Calculated properties

We ran ωB97M-V//r²SCAN+rVV10 with a CCSD(T) cluster correction on the etch step (*Ge)(*Si)(*SiH)SiH + HCl(g) → (*Si)(*SiH)SiHCl + *GeH (HCl breaking the Si-Ge back bond; Ge in place of one of the site's Si neighbours) on (2×1)-reconstructed Si(100) carrying one H on every dimer atom (periodic surface cell, 1.18 nm² in area) (remark: not checked against measurements) and found that its adsorption energy before reaction (negative if bound) is -0.18 eV and its energy of the product relative to the separated reactants is -0.01 eV.

When the reaction Ru(tmm)* + O* → Ru(CH2C(CH)CH2)* + OH* on Ru(10-15) (tmm: trimethylenemethane) is calculated with rev-vdW-DF2 (remark: this method missed its lab check), the activation barrier from reactants adsorbed at infinite separation is 1.80 eV.

We ran HSE06 on r²SCAN geometries on an H atom (of a hydroxyl; nearest O at 0.984 and 1.59 Å; its O has Ga at 1.87 Å (which has 5 O), In at 2.18 Å (6 O)) at interstitial H (charge +1; as a hydroxyl; nearest metals Ga at 2.5 Å, Ga at 2.6 Å, In at 2.7 Å, Ga at 2.7 Å and In at 2.9 Å) in amorphous In-Ga oxide (In:Ga = 1:2) (remark: such values missed their lab check, which had only other elements; a learned potential made the glass; includes a lasting rearrangement of the glass) and found that its ²H NMR quadrupolar coupling parameter C_Q is 0.224 MHz and its EFG asymmetry parameter η is 0.12.

We ran LAK on r²SCAN geometries on an O atom (bonded to 3 Ga; to 2 Ga and 1 Zn without the defect; 1.88 Å from the defect) at an O vacancy (charge 0; the missing O was bonded to 2 Ga and 1 Zn; nearest metals Ga at 1.1 Å, Zn at 2.1 Å, Ga at 2.8 Å, Ga at 3.0 Å and Ga at 3.2 Å) in a-InGaZnO4 (remark: such values missed their lab check; a learned potential made the glass; the sign means little, as η is near 1) and found that its ¹⁷O quadrupolar coupling constant C_Q is 4.99 MHz.

When an H atom (neighbours Ga at 1.61 Å (which has 3 O), Zn at 1.86 Å (3 O); nearest O at 2.63 and 2.66 Å) at an O vacancy holding one H (charge 0; as H on metal; the missing O was bonded to 2 Ga and 2 Zn; nearest metals Ga at 1.8 Å, Ga at 1.8 Å, Zn at 2.3 Å, Zn at 2.3 Å and Zn at 3.5 Å) in amorphous Ga-Zn oxide (Ga:Zn = 1:1) is calculated with HSE06 on r²SCAN geometries (remark: not checked against measurements; a learned potential made the glass; this form is never the stable one in HSE06), the ¹H isotropic hyperfine coupling constant is 71.1 MHz, the smallest-magnitude eigenvalue of the ¹H hyperfine matrix is 66.3 MHz, the principal hyperfine parameter Aii of ¹H (second largest in magnitude) is 67.8 MHz and the ¹H hyperfine coupling tensor principal component (largest in magnitude) is 79.3 MHz.

When LaAlGe (space group I41md) (r2SCAN-optimized geometry) is calculated with PBEsol + Boltzmann transport with a constant mean free path (remark: the same calculation in r2SCAN missed its lab check), the ordinary low-field Hall coefficient RH for B ∥ a at 295 K (negative for electrons) is -8.90 ×10⁻¹⁰ m³/C, the ordinary Hall coefficient R0 in the low-field limit (T = 295 K, H ∥ c, negative for electrons) is -1.09 ×10⁻¹⁰ m³/C and the directional mean of the ordinary Hall coefficient for ωcτ ≪ 1 at 295 K (RH < 0 for electrons) is -6.30 ×10⁻¹⁰ m³/C.

We ran r²SCAN+rVV10 on polar orthorhombic (Pca21) Hf0.5Zr0.5O2 with Ce on 3.12% of the cation sites (stress-free, one quasi-random Zr16Hf15CeO64 cell, uniform polarization reversal with the polar and spacer layers swapping roles) (remark: another path to the same state is lower) and found that its transition-state volume per cation is 36.04 Å^3 and its calculated energy band gap (at the transition state) is 2.56 eV.

When a Si antisite on the Hf site neighboring a H interstitial in zircon-type HfSiO4 (charge state -1, C1 symmetry) is calculated with DFT (r2SCAN), the d(H–Si) at the defect is 1.393 Å and the total magnetic moment (spin contribution) is 0 μ_B.

We ran hybrid DFT (HSE06) on an Al atom occupying a Ga lattice site neighboring a F interstitial in wurtzite GaN (ground-state configuration in each charge state) (remark: not checked against measurements) and found that its lowest eigenvalue of the elastic dipole tensor in charge state -1, with the Fermi level at the VBM (positive for lattice expansion) is 5.4 eV, its intermediate principal value of the elastic dipole tensor (positive = expansive) for charge state -1, Fermi level at the VBM is 7.3 eV and its P_max(q = -1, EF = E_VBM), largest eigenvalue of the elastic dipole tensor (positive = expansion) is 10.0 eV.

We ran r²SCAN+rVV10 on polar orthorhombic (Pca21) Hf0.5Zr0.5O2 with Al on 6.25% of the cation sites, Y on 6.25% of the cation sites and compensating vacancies on 3.12% of the O sites (stress-free, one quasi-random Hf14Zr14Al2Y2O62 cell) (remark: not checked against measurements) and found that its average high-frequency dielectric constant ε∞ is 4.73.

When the reaction CH3OH* → CH3* + OH* on Si-terminated IrSi(011) (axes b < a < c) is calculated with harmonic transition-state theory on RPBE//rev-vdW-DF2, the log10 k_fwd (s⁻¹) at 200 °C is 2.0, the log10 k_fwd (s⁻¹) at 300 °C is 4.0, the log10 k_fwd (s⁻¹) at 400 °C is 5.4, the log10 of the site-normalized backward rate constant in s⁻¹ at unit coverages, 300 °C is -12.8 and the log10 of the reaction probability per incident gas molecule at 300 °C is -9.5.

We ran rev-vdW-DF2 on r²SCAN+rVV10 geometries on the reaction Si-Si + HF → Si-F + H-Si of one molecule with one Si-Si bond in hydrogenated amorphous Si network (H12Si108) in which 10% of the atoms are H (attack on Si bonded to 4 Si at one representative 2.37 Å bond, displacing Si bonded to 4 Si at 90°, 96° and 116° to the breaking bond) (remark: barely checked against measurements; a learned potential made the glass; some cells of the glass have a lower form; probably about 0.2 eV too low, to judge by coupled cluster on molecules; the highest of 2 saddles) and found that its saddle-point energy (isolated molecule + pristine glass taken as zero) is 1.17 eV.

When the reaction Mo(cht)(CO)3 → C10H7MoO3* + H* (by C-H scission; Mo(cht)(CO)3 = tricarbonyl(cycloheptatriene)molybdenum) at a full inhibitor layer of bis(dimethylamino)dimethylsilane (bound by SiMe2(NMe2)2 → SiC4H12N* + C2H6N*; 1.3 per nm²) on pristine W(110) (at a gas pressure of 10 Pa, in a 1.48 nm² simulation cell) is calculated with transition-state theory on optB88-vdW//r²SCAN+rVV10 (remark: not checked against measurements; from a constrained structure, not a true saddle; the inhibitors move aside, over an unknown barrier; the top may be a constrained point on the way into the layer; with estimated vibrations), the Arrhenius Ea of the reaction from the adsorbed state at 250 °C is 1.36 eV, the common logarithm of the forward reaction rate coefficient (per second, from the adsorbed state) at 250 °C is -4.2, the base-10 logarithm of the reverse rate coefficient in s⁻¹ at 250 °C is -1.6 and the log10 of the probability of reaction per gas-surface collision at 250 °C is -16.2.

When an ordered monolayer of the carboxylic acid C5H10O2 (R-COOH → RCOO* + H*, R = butyl, H* on a surface anion) on bare (001) surface of the monoclinic polymorph of HfO2 is calculated with r²SCAN+rVV10 on rev-vdW-DF2 geometries (remark: not checked against measurements; a small difference, which magnifies errors; at one density or more, includes a rearrangement of the surface), the reaction energy per additional molecule as coverage goes from 2.53 to 3.79 nm⁻² (negative if favourable) is -2.3 eV.

We ran r²SCAN+rVV10 on wurtzite-structure AlN containing 8.33 at.% zinc and 8.33 at.% titanium relative to total cations ((0001) thin film under 0% biaxial strain, one quasirandom Al40Zn4Ti4N48 supercell) and found that its mean Z* of N normal to the c axis is -2.59 e and its mean c-axis Born effective charge of N is -2.80 e.

When dissociation of adsorbed SiH2Cl into adsorbed SiHCl and an adsorbed H atom on Si-terminated MnP-type RhSi(011) (axes b < a < c) is calculated with optB88-vdW//rev-vdW-DF2 (remark: not checked against measurements), the surface reaction energy ΔE, each adsorbate in its own cell is -0.13 eV.

When the reactant complex of the gas-phase oxidative addition PtCl2(CO) + SiH2Cl2 → PtH(SiHCl2)Cl2(CO) (singlet) is calculated with r²SCAN-D4//ωB97X-D3(BJ) (remark: not checked against measurements), the 298 K enthalpy referenced to the isolated reactants is -77.5 kJ/mol.

When the reaction Ti(CH3C(CH2)CH3)CpCl2* → TiCpCl2* + CH3C(CH2)CH3* on Al-terminated Al3Ti(110) is calculated with r²SCAN+rVV10//rev-vdW-DF2 (remark: this method puts whole depositions too far uphill; may include the slab's own magnetism), the surface reaction energy ΔE, each adsorbate in its own cell is -1.14 eV.

When a near-interface Si dangling-bond defect (two Ge neighbors, one Si neighbor) in HfO2/SiO2/strained Si0.75Ge0.25(001) (lattice-matched in plane to Si) (0.6 Å into the Si0.75Ge0.25 from interface 4, the lower (001) face of Si0.75Ge0.25 against SiO2, total charge 0, reaction: Si• + HF → Si-F + H) is calculated with RPBE (remark: one path at one site in one model; the released atom ends up bonded, not free; not checked against measurements), the relative energy of the initial state (zero: separated neutral dangling bond and HF gas molecule) is 0.40 eV, the final-state energy, EFS, with the bare neutral dangling bond and HF in the gas phase as the energy zero is 0.35 eV and the ΔE(∞), reactants and products each at infinite separation is 0.96 eV.

When the reaction Si-CH3 + H2 → Si-H + CH4 of one molecule with one Si-CH3 bond in low-k organosilicate glass (SiCOH) with a 2:3 CH3:Si ratio (Si27C18O45H54 supercell) (one site picked for a low-lying TS, d(Si–C) = 1.83 Å, attacked Si bound to 3 O + 1 C, leaving C to 3 H + 1 Si, ∠Si–C–X = 110°, 111°, 113°) is calculated with r²SCAN+rVV10 (remark: not checked against measurements; the glass is a bond-switching model), the reactant complex energy with respect to the isolated molecule and the empty glass is -0.04 eV.

When a shorted capacitor of polar (Pca21) ZrO2 (111) between Mo-ended MoN(0001) electrodes (6 cation planes thick, NiAs-type MoN strained to fit the film, abrupt single-domain model, polarization counted from cubic fluorite) is calculated with PBEsol on r²SCAN+rVV10 geometries (remark: the same calculation in HSE06 missed its lab check; the film became distorted at an interface), the electron Schottky barrier height with polarization pointing away from the interface is 1.06 eV, the n-type SBH (polarization into the interface) is 0.87 eV, the p-type SBH (polarization away from the interface) is 2.77 eV and the p-type SBH (polarization into the interface) is 2.95 eV.

We ran r²SCAN+rVV10//rev-vdW-DF2 on AlH2(N(CH3)2) adsorbed on Al-terminated θ-CuAl2(001) (remark: the same calculation in rev-vdW-DF2 missed its lab check; some starts fell apart, so it may be short-lived) and found that its adsorption energy, with more negative values meaning stronger binding is -2.57 eV and its formation energy (reference phases: Al(s), CH4(g), NH3(g), H2(g)) is 0.18 eV.

We ran ωB97M-V/SMD//B3LYP-D4 on the first intermediate in the aqueous cleavage of the Si-O bond of Si(OH)2F-OSi(OH)3 (a cluster model of SiO2) by HF with acetic acid (3 further explicit waters, etchant at 1 mol/L, its parts already together, associative path; at this point: adduct) and found that its Si-O Wiberg bond order (bond to the leaving group) is 0.66, its partial charge on the central Si from IAO population analysis is 1.95 e and its charge of the departing O atom in the intrinsic atomic orbital basis is -1.02 e.

When H loss from cyclo[CCH2CH2CH(O)CHCH2CH2CH]* to the surface, giving cyclo[CCH(O)CH2CH2CCHCH2CH2]* + H*, on Rh(211) is calculated with harmonic transition-state theory on optB88-vdW//rev-vdW-DF2 (remark: the same calculation in rev-vdW-DF2 missed its lab check on barriers), the log10 k_fwd (s⁻¹) at 200 °C is 10.8, the log10 k_fwd (s⁻¹) at 300 °C is 11.3, the log10 k_fwd (s⁻¹) at 400 °C is 11.6 and the log10 of the site-normalized backward rate constant in s⁻¹ at unit coverages, 300 °C is 8.7.

When the formation of the GeCl2⁺/O⁻ ion pair in electron collisions with free GeOCl2 molecules is calculated with PBE0-D3(BJ)//ωB97X-D3(BJ) (remark: not checked against measurements), the thermochemical reaction threshold ΔE(0 K) is 11.85 eV.

We ran rev-vdW-DF2 on AlH(CH3)2(ads) on NiAl(110) with Al/Ni termination and found that its change in zero-point energy upon adsorption is 0.03 eV, its net Bader charge of the adsorbate is 0.18 e, its work-function difference between the surface with and without the adsorbate, one adsorbate per 0.94 nm² is -0.11 eV and its ω_max of the adsorbate (harmonic) is 2990 cm^-1.

When randomly placed Si atoms on Mo sites in Mo (space group Im-3m) (3.0 per 100 lattice sites) is calculated with r²SCAN on PBEsol geometries, the approximate relative contribution of molybdenum to the PDOS at EF is 100 % and the approximate relative contribution of silicon to the PDOS at EF is 0.0 %.

When an O atom occupying a N lattice site in rock-salt ZrN is calculated with DFT (PBEsol) (remark: not checked against measurements), the triply degenerate eigenvalue of the elastic dipole tensor (> 0 for dilatation of the crystal) is 0.3 eV.

We ran TASK on r²SCAN geometries on the F-43m SiGe host with aluminum incorporated at 3.7% of the silicon lattice positions (8.7×10²⁰ cm⁻³) (periodically doped ordered alloy, neutral impurities, r2SCAN cell parameters from before doping, excluding SOC) (remark: not checked against measurements) and found that its energy of the L-point electron valley measured from the conduction-band edge, without doping is 0.541 eV and its doping shift ΔEL − ΔEc of the CB valley at L relative to the band edge is 0.012 eV.

We ran HSE06 on r²SCAN geometries on hafnium-doped R3m InGaZnO4 with a dopant concentration of 3.1×10²¹ cm⁻³ (25% of the gallium sites) (crystal with separate Ga and Zn layers, neutral dopants in a periodic supercell, undoped r2SCAN lattice parameters, without SOC) (remark: not checked against measurements) and found that its ΔEV on doping (host-core aligned) is -0.148 eV, its spectral weight PKm(k) of the valence band edge state is 94 %, its VBM weight on Hf is 0.7 %, its doping-induced conduction band edge shift (aligned at the host cores) is -0.232 eV, its spectral weight retained by the conduction band edge is 95 % and its Hf character of the CBM is 2.4 %.

When CoF2 adsorbed on Co(0001) is calculated with detailed balance with unit sticking on rev-vdW-DF2 (remark: this method missed its lab check on binding energies), the log10 of the thermal desorption rate constant k_des in s⁻¹ at 200 °C is -12.0, the log10 of the thermal desorption rate constant k_des in s⁻¹ at 300 °C is -7.0 and the log10 of the thermal desorption rate constant k_des in s⁻¹ at 400 °C is -3.5.

We ran r²SCAN-D4/SMD//B3LYP-D4 on the oxidation of the Ge–Sn bond in the GeSn cluster model GeH3-SnH3 by HO2⁻ in water (etchant conc. 1 M, single-step oxidation, 3 added explicit H₂O) (remark: this method missed its lab check; the change with temperature is unreliable) and found that its log10 of the pseudo-first-order Eyring rate constant per bond in s⁻¹ at 80 °C and 1 mol/L etchant is 1.8.